Computed values

Calculations on gaseous ScCl3(PH3)⁻ (doublet, anion of: trichloro(phosphine)scandium) with ωB97X-D3(BJ) yield a PH3 ligand spin population (Hirshfeld) of 0.13.